## InAsAl2P4 (P3m1)
PBEsol results
remark: doubtful
near-Fermi-level density of states (DOS, window half-width ≈ 0.2 eV): 0.149 states/eV per atom